## bixbyite In2O3 in Ia-3, vacancy of In, charge 0, spin 1/2, on the In site with 6 O at a mean 2.19 Å, about C2 symmetry, nucleus: In with 6 O at 2.10 to 2.31 Å, 4.47 Å from the atom with the most spin, mean of 2 alike
hybrid DFT (HSE06) results
remark: the isotropic part lacks core polarization
smallest-magnitude principal value of the ¹¹⁵In hyperfine tensor: -1.98 MHz
A(¹¹⁵In) principal value (second largest in magnitude): -2.32 MHz
A(¹¹⁵In) principal value (largest in magnitude): -2.49 MHz

## InGaZnO4 in P2/m, vacancy of In, Ga and Zn ordered in rows, charge -2, spin 1/2, on the In site with 6 O at a mean 2.19 Å, about Cs symmetry, nucleus: In with 6 O at 2.13 to 2.23 Å, 5.07 Å from the atom with the most spin, mean of 2 alike
hybrid DFT (HSE06) results
remark: the isotropic part lacks core polarization
smallest-magnitude principal value of the ¹¹⁵In hyperfine tensor: -5.81 MHz
A(¹¹⁵In) principal value (second largest in magnitude): -6.44 MHz
A(¹¹⁵In) principal value (largest in magnitude): -6.62 MHz